Calculated properties

According to LAK on r²SCAN geometries, an O atom (bonded to 2 In and 1 Ga; 3.96 Å from the defect) at interstitial H (charge -1; as H on metal; nearest metals In at 1.8 Å, Ga at 2.7 Å, In at 2.9 Å, Ga at 3.3 Å and Ga at 3.7 Å) in amorphous 2:2:1 indium-gallium-zinc oxide (remark: such values missed their lab check; a learned potential made the glass; usually not the lowest form at this charge; includes a lasting rearrangement of the glass) has a ¹⁷O quadrupolar coupling constant C_Q of 4.91 MHz. According to a collision-limit estimate on ωB97M(2)//PBE0-D3(BJ) with Lindemann falloff, the gas-phase reaction AlFI2 → AlFI + I (remark: not checked against measurements) has a decadic logarithm of the maximum rate coefficient in s⁻¹ at 300 °C in 100 Pa of N2 of -16.8. At the transition-state theory on ωB97M-V//r²SCAN+rVV10 level, H2 adsorbed on a full inhibitor layer of (dimethylamino)trimethylsilane (bound by SiMe3(NMe2) + H* → SiC3H9* + C2H7N; 2.5 per nm²) on amorphous HfO2 with 6.7 OH per nm² (1.19 nm² cell) (remark: r2SCAN+rVV10 missed its lab check on layers' densities and losses; one patch of a glass that a learned potential made) shows an Arrhenius activation energy of molecular desorption at 250 °C of 0.05 eV, a log10 of the rate constant for non-dissociative desorption in s⁻¹ at 150 °C of 12.7, a log10 of the rate constant for non-dissociative desorption in s⁻¹ at 250 °C of 12.8, a log10 of the rate constant for non-dissociative desorption in s⁻¹ at 350 °C of 12.9 and a log10 of the rate constant for non-dissociative desorption in s⁻¹ at 450 °C of 12.9. According to rev-vdW-DF2, CH2NH2(a) → CH2(a) + NH2(a) at the Si-terminated NiSi2(111) surface (remark: not checked against measurements) has an energy change of the surface reaction, each species adsorbed on its own of -0.26 eV. According to hybrid DFT (HSE06), O_i in amorphous In2O3 (at a site where it rests at charge 0 as a peroxide ion, with O bonded to In at 2.16 Å, In at 2.22 Å, and O bonded to In at 2.11 Å, In at 2.33 Å, In at 2.53 Å) (remark: a learned potential made the glass; not checked against measurements, and a related check on crystals missed; the RPA puts such levels lower in energy; one site in one model) has a transition level ε(0/2-) measured down from the CBM of 0.29 eV. According to r²SCAN-D4/SMD//B3LYP-D4 with no outer waters, the reaction [Cu(H2O)6]²⁺ + CHN4⁻ ⇌ [Cu(CHN4)(H2O)4]⁺ + 2 H2O in aqueous solution (ligand, in any protonation state: tetrazolate) (remark: the same calculation in ωB97M-V/SMD missed its lab check; the method's mean absolute error on like measurements is 8.8 log units) has a log K for binding at 25 °C of 10.6. According to optB88-vdW//rev-vdW-DF2, *HCOOH → *CHOH + *O on Rh(111) predosed with chlorine to 6.0 atoms nm⁻² (1.01 nm² cell) (remark: the same calculation in rev-vdW-DF2 missed its lab check on clean surfaces' barriers) has an activation energy from the adsorbed reactant of 1.56 eV, an activation barrier for the back reaction starting from separately adsorbed products of 0.76 eV, an apparent activation barrier, referenced to the gas-phase reactant of 0.78 eV and a transition-state energy relative to that on the clean surface, both referenced to the gas phase of 0.51 eV. According to LAK on r²SCAN geometries, an O atom (bonded to 2 In and 2 Zn; 2.80 Å from the defect) at an O vacancy (charge 0; the missing O was bonded to 1 In, 1 Ga and 1 Zn; nearest metals Ga at 1.6 Å, In at 1.8 Å, Zn at 1.9 Å, Zn at 3.1 Å and Zn at 3.1 Å) in InGaZnO4 in a low-density amorphous state at 5.53 g/cm³ (remark: such values missed their lab check; a learned potential made the glass; includes a lasting rearrangement of the glass) has a ¹⁷O quadrupolar coupling constant C_Q of 1.73 MHz. According to r²SCAN ΔSCF, C on N's site next to Mg on Si's site in beta-Si3N4 [P63/m] (charge -1, on the N site with 3 Si at 1.73 Å, atom: Mg with 3 N at 1.93 to 1.94 Å and 1 C at 2.10 Å, part of the defect) (remark: such values missed their lab check, which had only other elements; the frozen core may make Mg's shifts 10 to 20% too large) has a Mg 2p core-level binding energy shift relative to substitutional Mg on the Si site in charge state -2 of 0.44 eV, an initial-state contribution to the Mg 2p core-level shift relative to substitutional Mg on the Si site in charge state -2 of 0.55 eV and a final-state relaxation contribution to the Mg 2p BE shift (reference: Mg on the Si sublattice at charge -2) of -0.11 eV. According to RPBE//r²SCAN+rVV10, the etch step (*Ge)(*GeH)(*Si)SiH + HCl(g) → (*Ge)(*Si)SiHCl + *GeH2 (HCl breaking the Si-Ge dimer bond) on Si0.5Ge0.5(100)-(2×1), with one H on each dimer atom (at a site where one Si atom starts bonded to H at 1.49, Si at 2.36, Ge at 2.40, Ge at 2.45 Å, 1.22 nm² cell) (remark: not checked against measurements; one random arrangement of the alloy) has an E_ads before reaction (negative = bound) of 0.08 eV and a product energy with respect to the separated reactants of -0.38 eV. At the DD-PBE0 on HSE06 geometries level, a carbon-for-silicon substitution complexed with a phosphorus-for-silicon substitution in alpha-quartz silicon(IV) oxide (charge 0, spin 1/2, about C1 symmetry, nucleus: O with 1 C at 1.35 Å and 1 Si at 1.62 Å, 1.35 Å from the atom with the most spin) (remark: this charge is never the stable one) shows an a_iso(¹⁷O) of -20.3 MHz, an axial component of the ¹⁷O hyperfine tensor, (A∥ − A_iso)/2 of -16.4 MHz, an electric quadrupole interaction constant eQV_zz/h of O-17 of -9.62 MHz and a net spin within the atom's Voronoi cell of 0.084 electrons. According to HSE06 on r²SCAN+rVV10 geometries, a vacuum-separated Hf0.5Zr0.5O2 (010) slab containing 6 cation layers and constructed from the monoclinic structure (space group P21/c) (Hf and Zr in alternate planes, at +3% biaxial strain, bare) (remark: not checked against measurements) has a γ_surf (mean of both faces, relative to the equally strained crystal) of 1.68 J/m², an energy difference ΔE relative to the undeformed monoclinic (P21/c) bulk crystal of 533.5 meV per cation, an E_rel of the parent bulk at equal strain (ref. unstrained bulk m-phase, P21/c) of 41.7 meV per cation and an abs(E_vac(top face) − E_vac(bottom face)) of 0.09 eV. At the rev-vdW-DF2//r²SCAN+rVV10 level, the reaction MoO2Cl2 → MoOCl2* + O* at a full inhibitor layer of acetic acid (bound by AcOH → C2H3O* + O* + ½ H2; 3.9 per nm²) on clean Mo(110) surface (1.54 nm² cell) (remark: not checked against measurements; its electronic state is in doubt) shows an apparent activation energy relative to the separated reactants of -1.59 eV, an energy barrier with respect to the adsorbed state of 0.11 eV and an E_TS(inhibited) − E_TS(uninhibited), each at its best site of 3.05 eV. According to B3LYP-D4/C-PCM, the aqueous cleavage of the Ga-O bond of Ga(OH)2(H2O)-OSi(OH)3 (a cluster model of a silicate of Ga) by OH⁻ (3 further explicit waters, etchant at 1 mol/L, hydrolysis) (remark: this method missed its lab check; the metal has fewer neighbors than in many solids, so may react far more easily than its film; the metal may hold too few waters; ωB97M-V's barriers on metals are below measured ones; forms with a further bridge, which can be much lower, were left out) has a ΔG(lower → upper point) at T = 25 °C using the barrier-determining pair from ωB97M-V of 65.3 kJ/mol. At the PBE0-D3(BJ)/SMD//B3LYP-D4 level, the aqueous cleavage of the Ge-H bond of GeH(GeH3)2-H (a cluster model of germanium) by acid hydrolysis with H3O⁺ (3 further explicit waters, etchant at 1 mol/L, direct path with no adduct) (remark: this method missed its lab check) shows a Gibbs free energy of the reactant complex relative to the separated reactants at 25 °C of 27.2 kJ/mol, a ΔG‡ vs. separated reactants (Ge–O formation, Ge–H cleavage, 2 H transfers, 25 °C) of 136.7 kJ/mol and a product-complex free energy at 25 °C, referenced to the free reactants of 32.2 kJ/mol. At the PBEsol (partly with r²SCAN force constants) + T-matrix and Boltzmann transport level, an interstitial phosphorus atom in α-aluminum(III) oxide (charge +3, no free-carrier scattering, averaged over directions) (remark: the same calculation in r2SCAN missed its lab check on dopants that give free carriers; the defect's scattering is probably a little low) shows a lattice thermal conductivity (LTC) with 1 × 10^17 defects/cm^3 at T = 300 K of 36.4 W/m-K, a κ_lat(300 K) at a defect concentration of 1×10¹⁸ cm⁻³ of 36.2 W/m-K, a κ_L at 300 K with 1 × 10¹⁹ defects/cm³ of 34.5 W/m-K, a lattice thermal conductivity at 300 K for a defect concentration of 1 × 10²⁰ cm⁻³ of 25.7 W/m-K and a κ_L at 300 K with 1 × 10²¹ defects/cm³ of 13.2 W/m-K. According to CCSD(T)//ωB97X-D3(BJ), gas-phase ligand exchange between HfI4 and AlH3 to form HfHI3 and AlH2I (remark: not checked against measurements) has a ΔH_rxn at 298 K of 43.8 kJ/mol. At the r²SCAN-D4//ωB97X-D3(BJ) level, the gas-phase dissociative electron attachment e⁻ + GeMeEt → GeEt + CH3⁻ (remark: not checked against measurements) shows a thermodynamic threshold (T = 0 K) of 2.66 eV. According to RPBE on r²SCAN+rVV10 geometries, the W/o-Hf0.5Zr0.5O2/W stack in short circuit ((001)-oriented Pca2_1 film, (110)-oriented metal) (8 cation planes thick, ordered alloy, bcc W strained to fit the film, abrupt single-domain model, polarization counted from cubic fluorite, with 1/6 O removed for each outermost cation at its top interface, at the top electrode) (remark: the same calculation in r2SCAN+rVV10 missed its lab check; includes any change in the interface's bonding) has an n-type SBH difference between polarization states (away from minus toward the electrode) of -0.16 eV. At the r²SCAN+rVV10 level, w-GaN:Y with Y at 16.7% of cation sites ((0001) film at +3% biaxial strain, one quasi-random Ga40Y8N48 cell) shows a cell volume per cation of 25.38 Å^3, a c/a axial ratio of 1.514, a ⟨u⟩ of 0.3932 and an in-plane film stress, averaged over the two in-plane directions (tensile > 0) of 9.1 GPa. According to r²SCAN+rVV10, a freestanding ZrO2 membrane with (011) faces and 8 cation layers, derived from the polar oIII polymorph (Pca2_1) (polar axis c, with 4 H2O taken up on each face and 1 × (H⁺ taken off on the positive face and H⁺ added on the negative face) per 38 Å² cell) (remark: not checked against measurements) has a bulk-referenced out-of-plane strain between cation planes 1 and 2 (labeled from the face with positive bound polarization charge) of -7.3 %, a bulk-referenced out-of-plane strain between cation planes 2 and 3 (labeled from the face with positive bound polarization charge) of 3.4 %, a bulk-referenced out-of-plane strain between cation planes 3 and 4 (labeled from the face with positive bound polarization charge) of -1.2 %, a bulk-referenced out-of-plane strain between cation planes 4 and 5 (labeled from the face with positive bound polarization charge) of 0.4 %, a bulk-referenced out-of-plane strain between cation planes 5 and 6 (labeled from the face with positive bound polarization charge) of -0.3 % and a bulk-referenced out-of-plane strain between cation planes 6 and 7 (labeled from the face with positive bound polarization charge) of 0.7 %. According to PBEsol + transition-state theory with r²SCAN vibrations, lanthanum disilicide [I4_1/amd] (stoichiometric crystal) (remark: the same calculation in r2SCAN missed its lab check on diffusion in compounds; leaves out a mechanism that could be faster; a lower path may exist) has a diffusion activation energy Q of Si in the c direction at 300 °C (net atomic transport, not tracer) of 1.38 eV, a log10 D_Si (cm²/s) at 100 °C, ∥ c, net transport, not tracer of -19.9, a log10 D_Si (cm²/s) at 300 °C, ∥ c, net transport, not tracer of -13.5 and a log10 D_Si (cm²/s) at 400 °C, ∥ c, net transport, not tracer of -11.7. At the r²SCAN + spin-orbit coupling level, AlScAg2 [Fm-3m] (r2SCAN structure) shows a resistivity–mean free path product, constant-λ approximation of 14.2 ×10⁻¹⁶ Ω m². At the r²SCAN+rVV10 level, Mo on B's site in h-BN [P63/mmc] (remark: the spin is unsure) shows a number of unpaired spins in charge state +2 of 1, a number of unpaired spins in charge state +1 of 2, a number of unpaired spins in charge state -1 of 0.0, a number of unpaired spins in charge state -2 of 1, a μ_Mo in the PAW sphere at defect charge state q = +2 of 0.83 Bohr magnetons and a μ_Mo in the PAW sphere at defect charge state q = +1 of 1.59 Bohr magnetons. According to rev-vdW-DF2, one Pd atom on suspended single-layer 1H-TaS2 containing one Ta vacancy (at its deepest site) has a distance from the sheet's mid-plane of 0.00 angstrom, a Bader partial charge of palladium of 0.30 e, a Hirshfeld magnetic moment of Pd of 0.00 Bohr magnetons, a net spin moment of 0 Bohr magnetons and a d_min(Pd–S) of 2.45 angstrom. According to a collision-limit estimate on ωB97M(2)//PBE0-D3(BJ), the gas-phase reaction Ti(tBu)(OMe)3 → Ti(OMe)3 + tBu (remark: not checked against measurements) has an upper-bound log10 k(p→∞) at 200 °C, with k in s⁻¹ of -1.3, an upper-bound log10 k(p→∞) at 300 °C, with k in s⁻¹ of 2.8 and an upper-bound log10 k(p→∞) at 400 °C, with k in s⁻¹ of 5.6. At the B2GP-PLYP-D3(BJ)//ωB97X-D3(BJ) level, the gas-phase ion-pair formation e⁻ + SiHCl → SiCl⁺ + H⁻ + e⁻ (remark: not checked against measurements) shows a thermodynamic threshold (T = 0 K) of 9.77 eV. According to scalar-relativistic MP2, a free pair of neutral gallium and selenium atoms (lowest electronic state found, head-on collision, by centre-of-mass energy) (remark: not checked against measurements) has a classical turning point at 1 eV of 1.678 angstrom, a classical turning point at 3 eV of 1.613 angstrom, a classical turning point at 10 eV of 1.468 angstrom, a classical turning point at 30 eV of 1.268 angstrom, a classical turning point at 100 eV of 1.014 angstrom and a classical turning point at 300 eV of 0.802 angstrom. At the PBE0-D3(BJ)//ωB97X-D3(BJ) level, the gas-phase dissociation GeClBr2 → GeClBr + Br (remark: not checked against measurements) shows a dissociation energy at 0 K of 1.57 eV. According to transition-state theory on optB88-vdW//r²SCAN+rVV10, the reaction [C2H3O2]* + MoCl5 → Cl* + [C2H3O2]MoCl4* at a full inhibitor layer of acetic acid (bound by AcOH → C2H3O2* + ½ H2; 7.4 per nm²), less one molecule per cell, on clean W(110) surface (1.48 nm² cell, gas at 10 Pa) (remark: not checked against measurements; an upper limit; each molecule is taken to wait as the bound ion; from a constrained structure, not a true saddle; the adsorbed precursor is ionized, so this holds only at about one per cell; the final products' energy is unknown; the true top may be higher; with estimated vibrations) has a log10 of the net rate per site in s⁻¹ at 250 °C, for this reaction in the absence of competing ones of -18.8, a log10 of the net rate per site in s⁻¹ at 400 °C, for this reaction in the absence of competing ones of -12.3 and a log10 of the net rate per site in s⁻¹ at 550 °C, for this reaction in the absence of competing ones of -10.0. At the DFT (r2SCAN) level, Ag_i in amorphous W2N (relaxed from the largest voids, mean over sites) (remark: not checked against measurements; a learned potential made the glass; the glass settled further at some sites) shows an E_sol (ref. bulk Ag) of 1.43 eV. According to DD-RSH-CAM, interstitial Mg in HfSiO4 [I41/amd] (remark: a lower state may be missing; the carriers may be the host's own; this method missed its lab check) has a transition level ε(2+/0) measured from the VBM of 6.57 eV and a transition level ε(2+/0) measured down from the CBM of 2.29 eV.